PBE0-D3(BJ)/SMD//B3LYP-D4 gives the aqueous cleavage of the Si-O bond of Si(CH2OH)(OH)2-OSiH3 (a cluster model of a low-k film or a silane's monolayer) by HF2⁻ (3 additional explicit H₂O, etchant at 1 mol L⁻¹, associative reaction path) (remark: this method missed its lab check; the change with temperature is unreliable) a log10 of the Eyring rate constant per bond (s⁻¹) at 80 °C and 1 M etchant of 4.5.
LAK with a full core hole on r2SCAN geometries gives an O atom (of a hydroxyl; neighbours Ga at 1.87 Å (which has 4 O), Ga at 2.22 Å (5 O); H at 0.969 Å; 0.97 Å from the defect) at interstitial H (charge +1; as a hydroxyl; nearest metals Ga at 2.4 Å, Ga at 2.7 Å, Ga at 3.1 Å, Ga at 3.3 Å and Ga at 3.3 Å) in non-crystalline Ga2O3 (remark: such values missed their lab check; a learned potential made the glass) an O K-edge absorption onset shift relative to the same atom without the defect of 0.82 eV and an O K-edge XAS spectral centroid relative to that of the same atom in the absence of the defect of 0.70 eV.